Simulation summary

At the CHGNet 0.3.0 (machine-learned potential) level, rhombohedral InScO₃ (R3c) (at 10 GPa) shows a V/N of 11.8 Å3/atom.